Computed values

Within GW (G0W0 from PBEsol), AlInGa2S6 (space group R3) is found to have a calculated energy band gap of 1.95 eV.

TiAs (titanium arsenide) (space group P63/mmc) (ε_[1-100] = -1%, uniaxial) was studied in LDA+SOC, where its calculated energy band gap equals 0.00 eV.